CH3NH(ads) → CH3N(ads) + H(ads) on HfN(100) with mixed Hf/N termination by rev-vdW-DF2 (remark: this method missed its lab check; the program warned about an electronic state) => intrinsic activation energy of the surface step, from the adsorbed reactant 1.62 eV
the gas-phase dissociation SeHCl → SeCl + H by B2GP-PLYP-D3(BJ)//ωB97X-D3(BJ) (remark: not checked against measurements) => bond cleavage energy at 0 K 2.91 eV